{"formula": "B2Ba2MgO6", "sg": "No. 166", "case": "substitutional Cd on the B site (Cd_B), site fraction 1/8", "xc": "r²SCAN", "lattice constant a [Å]": 5.461, "lattice constant c [Å]": 16.59, "mean distance from the doped site to its 3 nearest neighbours [Å]": 1.982, "change in volume per atom [%]": 4.297}
{"formula": "Ru2CuAl6 intermetallic", "sg": "No. 12", "case": "(100) surface, d_slab = 4.2 Å", "xc": "r²SCAN", "mean distance to the nearest neighbour [Å]": 2.559, "distance between the film's outermost nuclei [Å]": 2.718, "shortest distance between two atoms [Å]": 2.549}
{"formula": "Mg2AgGaSe4", "sg": "I-42m", "xc": "r²SCAN+rVV10", "volume [Å³ per atom]": 25.3}
{"formula": "zirconium titanium tungsten silicide (ZrTi3W2Si4)", "sg": "No. 38", "xc": "r²SCAN+rVV10", "density of states within about 0.4 eV of the Fermi level [states/eV per atom]": 0.412}
{"formula": "AsC2PTi4", "sg": "No. 187", "case": "neutral C-on-As antisite (C_As), 32 atoms per supercell, pure elements as reference", "xc": "HSE06", "remark": "doubtful: it includes the strain energy of another functional's geometry", "formation energy [eV]": 3.26}
{"formula": "CoFe2MnNi6Pd6", "sg": "No. 107", "xc": "PBEsol", "magnetic moment [μB per atom]": 1.06}
{"formula": "HfNbMn2 intermetallic", "sg": "No. 225", "case": "neutral vacant Nb site (Va_Nb), calculated in a cell of 32 atoms", "xc": "PBEsol", "density of states within about 0.4 eV of the Fermi level [states/eV per atom]": 1.016, "spin polarisation near the Fermi level [%]": -39.90, "net spin moment of the cell [μB]": 9.312, "largest spin moment on one atom [μB]": 0.787}
{"formula": "AlCuGa2IrNi", "sg": "No. 107", "xc": "r²SCAN", "formation energy [eV per atom]": -0.40}
{"formula": "Mg3Zr4 intermetallic", "sg": "No. 139", "xc": "PBEsol", "formation energy [eV per atom]": -0.02}
{"formula": "TiRuIrAl", "sg": "F-43m", "case": "(110) surface, 6.4 Å film", "xc": "r²SCAN", "work function [eV]": 4.67}
{"formula": "FeZn2Al4Ga2 intermetallic", "sg": "No. 38", "xc": "PBEsol", "remark": "doubtful: the cell and its end members may not have kept one structure", "energy of mixing from FeZn2Al6 and FeZn2Ga6 in the P-62m structure [meV/atom]": -5.349}
{"formula": "mercury zinc sulfide (Hg5ZnS6)", "sg": "No. 156", "case": "neutral vacant S site (Va_S) (site 2 of 6), calculated in a cell of 36 atoms", "xc": "AM05", "calculated widest gap near the Fermi level [eV]": 0.363, "calculated gap between filled and empty levels [eV]": 0.363}
{"formula": "P3Pd4SbSr2", "sg": "No. 115", "case": "neutral Sb interstitial (Sb_i), 30 atoms per supercell, pure elements as reference", "xc": "r²SCAN+SOC", "remark": "doubtful: it includes the strain energy of another functional's geometry", "formation energy [eV]": 0.89}
{"formula": "Ag2As3Ge4P3", "sg": "No. 1", "xc": "r²SCAN", "formation energy [eV per atom]": 0.02}
{"formula": "TaNbW4", "sg": "P-1", "xc": "HSE06", "formation energy [eV per atom]": -0.09}
{"formula": "Ti3Ru intermetallic", "sg": "No. 71", "xc": "PET-OMAD-S (machine-learned potential)", "lowest optical phonon at the zone centre (negative if imaginary) [cm⁻¹]": 155.9}